Within r2SCAN+rVV10, 5-atom tantalum cluster on an unsupported MoS$_{2}$ monolayer with one out of 16 upper-layer S atoms missing (remark: this method missed its lab check; reactions weren't searched for, so a lower one may exist) is found to have a relative energy of the surface-bond-cleaving geometry versus the lowest-lying intact geometry of -3.06 eV. a cluster of 3 Cu atoms on the 2×1-reconstructed Si(100) surface with one H adsorbed on each dimer atom was studied in r2SCAN+rVV10 (remark: this method missed its lab check; reactions weren't searched for, so a lower one may exist), where its relative energy of the surface-bond-cleaving geometry versus the lowest-lying intact geometry equals -0.58 eV. Within r2SCAN+rVV10, a 2-atom Cu cluster on the bare InP(110) surface (remark: this method missed its lab check; reactions weren't searched for, so a lower one may exist) is found to have a relative energy of the surface-bond-cleaving geometry versus the lowest-lying intact geometry of -0.50 eV. Within r2SCAN+rVV10, the Co_5 cluster on α-cristobalite SiO$_{2}$(101) with 4.9 Si-CH$_{3}$ groups per nm² (remark: this method missed its lab check; reactions weren't searched for, so a lower one may exist) is found to have a relative energy of the surface-bond-cleaving geometry versus the lowest-lying intact geometry of -0.92 eV. a 6-atom Rh cluster on TiN(111), with a full layer of O in the places of the next N was studied in r2SCAN+rVV10 (remark: an idealized termination; this method missed its lab check; reactions weren't searched for, so a lower one may exist), where its relative energy of the surface-bond-cleaving geometry versus the lowest-lying intact geometry equals -0.21 eV. Within r2SCAN+rVV10, a 3-atom Mo cluster on bare C54-TiSi2(001) (remark: the thin slab distorts; the surface is metastable, as it has a lower form; this method missed its lab check; reactions weren't searched for, so a lower one may exist) is found to have a relative energy of the surface-bond-cleaving geometry versus the lowest-lying intact geometry of -2.38 eV. Within r2SCAN+rVV10, the Al_3 cluster on a 1T-PtSe$_{2}$ monolayer (remark: this method missed its lab check; reactions weren't searched for, so a lower one may exist) is found to have a relative energy of the surface-bond-cleaving geometry versus the lowest-lying intact geometry of -3.42 eV. a 4-atom Co cluster on bare β-Mo2N(001) was studied in DFT-PBEsol (remark: the same calculation in r2SCAN+rVV10 missed its lab check; reactions weren't searched for, so a lower one may exist), where its relative energy of the surface-bond-cleaving geometry versus the lowest-lying intact geometry equals -0.32 eV.